DFT results

hexagonal Mg2Ga (space group P6_3/mmc), (10-10) slab, 10.8 Å slab / PBEsol / electron work function 3.86 eV
trigonal SrLaCu2As2 (space group P-3m1), (11-20) slab, 8.3 Å slab / r²SCAN / electron work function 2.96 eV
tetragonal HfPd2Ag (space group P4/mmm), (110) slab, 7.2 Å slab / PBEsol / electron work function 4.50 eV
rhombohedral IrCo2Al4 (space group R-3m), (0001) slab, 19.4 Å slab / r2SCAN+rVV10 / electron work function 4.65 eV
tetragonal MoMn2Al (space group P4/mmm), (110) slab, 6.2 Å slab / PBEsol (remark: doubtful) / electron work function 4.80 eV
hexagonal Ir5Co (space group P-62m), (10-10) slab, 12.1 Å slab / r²SCAN (remark: not the ground state; doubtful) / electron work function 4.96 eV
Zr4SnC2Se (space group P-6m2), (11-20) surface, 8.5 Å film / PBEsol / electron work function 3.49 eV
tetragonal MnFeAl (space group P4/nmm), (100) slab, 11.2 Å slab / PBEsol / electron work function 3.84 eV
tetragonal Mg4LaIr2 (space group P4_2/mnm), (100) slab, 8.4 Å slab / r2SCAN+rVV10 / electron work function 3.72 eV
hexagonal Mg3Zr4 (space group P6_3/m), (0001) slab, 9.9 Å slab / HSE06 / electron work function 4.05 eV
monoclinic La3Ag4Sn2Ge2 (space group C2/m), (110) slab, 6.5 Å slab / HSE06 / electron work function 3.35 eV
CaMgPt2Al, film with its surfaces parallel to the (100) planes, about 10 Å thick, with zinc in place of the outermost aluminum / PBEsol / electron work function 3.70 eV
NbNi (space group P4/mmm), (110) surface, 7.6 Å film / HISS+SOC / electron work function 4.02 eV
MgPdGa (space group P-62m), (10-10) surface, 8.5 Å film / HSEsol / electron work function 4.30 eV
ThSi2-type YSi2, (110) slab, 11.1 Å slab / PBEsol / electron work function 3.90 eV [expt.: YSi2 (phase not stated): work function 3.26 eV]
monoclinic Ti2TaW2Mo4 (space group C2/m), (100) slab, 19.1 Å slab / HSE06 / electron work function 4.22 eV
IrAg2Zn8 (space group Immm), (001) surface, 11.3 Å film / PBEsol / electron work function 4.19 eV
TiV6Mo5, film with its surfaces parallel to the (010) planes, film thickness ~13 Å, {110}-oriented with respect to the parent cubic axes, W in place of the outermost V / PBEsol / electron work function 4.90 eV
tetragonal ScPtPdZn (space group I-4m2), (100) slab, 8.2 Å slab / rMS-RPBEl / electron work function 3.88 eV
tetragonal Sc3Rh2Al (space group P4/mmm), (110) slab, 6.8 Å slab / HSE06 / electron work function 4.00 eV
FeCoPt (space group I4mm), (110) surface, 3.8 Å film / PBEsol / electron work function 5.06 eV
tetragonal MnCoGa (space group I4mm), (110) slab, 8.3 Å slab / PBEsol / electron work function 4.90 eV
ScAuZnIn (space group F-43m), (110) surface, 7.0 Å film / r²SCAN / electron work function 4.23 eV
monoclinic Sr3In4Ge2 (space group C2/m), (110) slab, 12.9 Å slab / HSE06 / electron work function 3.53 eV
Hf2TaSSe5 (space group Cm), sheet, 2 layers / BEEF-vdW (remark: doubtful) / electron work function 5.19 eV
hexagonal IrCo2Ni (space group P-6m2), (11-20) slab, 3.9 Å slab / r²SCAN / electron work function 4.57 eV
tetragonal LaAg2Sn2 (space group I4/mmm), (100) slab, 9.0 Å slab / HSE06 / electron work function 3.80 eV
VW8 (space group I4/mmm), (100) surface, 9.4 Å film / PBEsol / electron work function 4.34 eV
trigonal Zr4CSb2As (space group P-3m1), (11-20) slab, 3.6 Å slab / PBEsol / electron work function 4.43 eV
tetragonal Sn3Te (space group P4/mmm), (110) slab, 9.2 Å slab / r2SCAN+SOC / electron work function 4.04 eV
rhombohedral Y4CuZn2Ga (space group R-3m), (11-20) slab, 9.9 Å slab / HSE03 / electron work function 3.48 eV
VCo4Ga3, film with its surfaces parallel to the (100) planes, film thickness ~8 Å, {110}-oriented with respect to the parent cubic axes, Cu in place of the outermost Co / r²SCAN (remark: doubtful) / electron work function 4.71 eV